Simulation summary

HSE06 gives a missing O atom near the interface of noncrystalline Al$_2$O$_3$ with the β-Ga$_2$O$_3$($\bar{2}$01) surface (site in the amorphous Al$_2$O$_3$ film, 1.1 Å off interface 1, CN = 3 (Al)) (remark: one site in one model; a metastable level; this method missed its lab check; includes rebonding) a vertical level above valence band of β-Ga2O3 (charge +1 to 0) of 4.79 eV, an E$_{relax}$ after vertical transition (+1 → 0) of 1.47 eV, a vertical level above valence band of β-Ga2O3 (charge 0 to +1) of 1.69 eV, an E$_{relax}$ after vertical transition (0 → +1) of 1.62 eV and a mass-weighted structural difference between the equilibrium geometries in charge states +1 and 0 of 5.0 amu^½ Å.